Calculated properties

crystal	symmetry	case	theory	remark	result	experiment
BaCaPH	P6₃mc, No. 186	-	DFT-r2SCAN	-	formation energy from the elements -1.05 eV atom⁻¹	-
tantalum diselenide	Fmm2, No. 42	(010) in-plane biaxial strain of -2%	r2SCAN+D3(BJ)	-	a 3.388 Å; lattice parameter b 13.10 Å; c lattice constant 5.835 Å; ρ_calc 8.693 g/cm³; average nearest-neighbor distance ⟨dNN⟩ 2.573 Å; minimum first-shell coordination distance d_min of Se 2.573 Å	unstrained TaSe2 (2H, P63/mmc): density 8.669 g/cm³
KNaBeGeBr₆	R3, No. 146	-	DFT-PBEsol	-	mean atomic volume 31.9 A^3/atom	-
molybdenum vanadium carbide Mo₂V₂C₃	R3m, No. 160	-	PET-OMAD-S (machine-learned potential)	without LO-TO splitting	highest Γ-point phonon frequency 698 cm^-1	-
zirconium telluride Zr₅Te₄	I4/m, No. 87	(001) in-plane biaxial strain of -0.8%	rSCAN	-	density of states within about 0.2 eV of the Fermi energy 0.569 states/eV per atom	-
Ti-Mo-Al compound TiMo₂Al₂	P4/mbm, No. 127	-	optB88-vdW	-	density of states within about 0.2 eV of the Fermi energy 0.388 states/eV per atom	-
Sc-Fe-Al compound ScFeAl₂	Cmcm, No. 63	spin-unpolarized	DFT-PBEsol	-	calculated band-gap energy 0.00 eV	-
BaGeAs2O8	C2/m	+0.8% biaxial strain in the (001) plane	DFT-r2SCAN	-	mean atomic volume 14.2 A^3/atom	-
C₇H₃F₂N	P2₁/m, No. 11	under 2 GPa	rVV10	without LO-TO splitting	highest Γ-point phonon frequency 3187 cm^-1	-
Ba₂AsBr	R3̄m, No. 166	-	DFT-PBEsol	doubtful	mean high-frequency relative permittivity 6.373; static refractive index n(0) averaged over directions 2.524	-
radium lanthanum osmium oxide Ra₂LaOsO₆	Fm3̄m, No. 225	(001) in-plane biaxial strain of +3%	MS1	-	mean atomic volume 17.1 A^3/atom	-
Rb2PuO2Cl4	C2/m	-	optB88-vdW+U+SOC	-	largest local spin magnetic moment μ_spin 1.793 μ_B; largest single-atom μ_orb (magnitude) 2.262 μ_B	-
InPS₃Se	P1, No. 1	-	PET-OMat-S (machine-learned potential)	-	bulk modulus K 14 GPa	-
Co-Ag-Cu compound CoAg₂Cu₂	I4/mmm, No. 139	(001) in-plane biaxial strain of -1%	DFT-PBEsol	-	perpendicular strain ε⊥ along the (001) normal 1.764 %	-
zirconium trisulfide	Cmcm, No. 63	under 4.5 GPa	DD-r2SCANH	-	calculated Eg (direct) 1.705 eV	ZrS3 (ZrSe3 type, P21/m) at ambient pressure: smallest direct gap 2.57 eV (single crystal, E perpendicular to b, optical absorption)
strontium calcium oxide Sr₅CaO₆	C2/m, No. 12	-	DFT-r2SCAN	-	formation energy from the elements -3.04 eV atom⁻¹	-